Formula  Case  Theory  Remark  Shortest N_ads–Hf_surf bond distance [Å]  Shortest N_ads–O_surf bond distance [Å]
atomic N adsorbed on fluorinated monoclinic HfO2(001), with 7.6 bridging F per nm²  coverage of 0.95 nm⁻²  r2SCAN+rVV10  one of several forms of this termination; the surface is metastable, as it has a lower form; a bond of the surface opens  2.08  1.30